DFT results

| formula | space group | theory | remark | formation energy from the elements [eV per atom] |
|---|---|---|---|---|
| trizirconium tetranitride | R-3m, No. 166 | r²SCAN | - | -1.76 |
| Cr2Rh | Fd-3m, No. 227 | HSE | - | 0.62 |
| IrZnCuGa | F-43m, No. 216 | GGA-PBEsol | - | -0.10 |
| BaPd2Sn2 | C2/m | optB88-vdW | doubtful: it includes the strain energy of another functional's geometry | -0.58 |
| Sn2Te3 | P-3m1 | rVV10 | - | -0.21 |
| K3BrCl2F6 | C2/m, No. 12 | HSE | - | -1.75 |
| LaPdGeN | P4/nmm, No. 129 | AM05 | doubtful: it includes the strain energy of another functional's geometry | -1.00 |
| Mg3Sc4Ta | P4/mmm, No. 123 | rVV10 | doubtful: it includes the strain energy of another functional's geometry | 0.02 |
| Ag2ZnSiS4 | I-42m, No. 121 | r2SCAN+D3(BJ)-ATM+SOC | - | -0.63 |
| In2SeS | P2/m, No. 10 | rVV10 | - | -0.54 |
| Be3ZnS2Se2 | R3m, No. 160 | WC | doubtful: it includes the strain energy of another functional's geometry | -0.87 |
| MgZn3S2Se2 | R3m, No. 160 | r²SCAN | - | -1.07 |
| Ba2ScTiO6 | Fm-3m, No. 225 | DFT-LDA | - | -3.36 |
| Hf2Ir | I4/mcm, No. 140 | GAM | - | -0.47 |
| RaCd2As2 | P-3m1, No. 164 | HSE | - | -0.71 |
| Cd4SnS5 | I4/mmm, No. 139 | DFT-LDA | - | -0.58 |